orthorhombic Sr<sub>2</sub>Mg<sub>3</sub>O<sub>5</sub> in Immm | DFT (r2SCAN) | theoretical band gap: 2.45 eV
In2Ga2AsSbP2 in Pm | DFT-PBEsol | lowest optical phonon at the zone centre (negative if imaginary): 42.56 cm⁻¹
KMgTlF4 in I4mm | DFT-PBEsol | theoretical band gap: 3.93 eV
hexagonal TiS in P-6m2, under +1.5% shear between [1-100] and [0001] | hybrid DFT (HSE06) (remark: without LO-TO splitting) | highest zone-center phonon frequency: 399 cm⁻¹
orthorhombic TaPd<sub>2</sub> in Cmcm, biaxially strained by +0.8% in the (001) plane | r²SCAN-L (remark: doubtful) | energy relative to the unstrained cell: 2.497 meV/atom | mean in-plane stress, positive in tension: 3.115 GPa
tetragonal TaZn<sub>2</sub>Al in P4/mmm | HISS+SOC (remark: without LO-TO splitting) | highest zone-center phonon frequency: 331 cm⁻¹
SrTaP2O8 in C2/m, +1% biaxial strain in the (001) plane | DFT (r2SCAN) | density of states within about 0.4 eV of the Fermi level: 0.322 states/eV per atom | energy relative to the unstrained cell: 0.748 meV/atom | mean in-plane stress, positive in tension: 0.873 GPa
rhombohedral Pt<sub>2</sub>NiCuAl<sub>2</sub> in R3m, under +4.5% shear between [1-100] and [11-20] | DFT-PBEsol | lowest optical phonon at the zone centre (negative if imaginary): 55.87 cm⁻¹
orthorhombic ordered Hf<sub>0.75</sub>Ti<sub>0.25</sub>N in Pmmm | BLYP | volume: 11.6 Å³ per atom
Nb3MoRu2 in P4/mmm | hybrid DFT (HSE06) (remark: doubtful) | density of states within about 0.2 eV of the Fermi level: 0.419 states/eV per atom
MgCuAl4 in C2/m, on the lattice of MgAgAl4 | hybrid DFT (HSE06) (remark: without LO-TO splitting) | highest zone-center phonon frequency: 307 cm⁻¹
monoclinic Zr<sub>2</sub>HfNbSe<sub>8</sub> in C2/m, biaxially strained by +1% in the (100) plane | r²SCAN+rVV10 | density of states within about 0.4 eV of the Fermi level: 0.344 states/eV per atom | energy relative to the unstrained cell: 1.341 meV/atom | mean in-plane stress, positive in tension: 0.854 GPa
trigonal SnSi<sub>6</sub>C in P3m1 | PET-MAD-S 1.6 (machine-learned potential) | formation energy: 0.42 eV per atom
trigonal GeSi<sub>5</sub>C<sub>6</sub> in P31m, lattice fixed to that of SnSi<sub>5</sub>C<sub>6</sub> | hybrid DFT (HSE06) | theoretical smallest direct gap: 3.327 eV
Al2Ga2SbAs3 in Pmm2, +0.75% biaxial strain in the (001) plane | GFN1-xTB (tight binding) | energy relative to the unstrained cell: 0.605 meV/atom | mean in-plane stress, positive in tension: 0.528 GPa
tetragonal CuGa<sub>3</sub>P<sub>2</sub>Te<sub>2</sub> in P-4m2, lattice fixed to that of CuGa<sub>3</sub>P<sub>2</sub>Se<sub>2</sub> | WC | theoretical band gap: 0.25 eV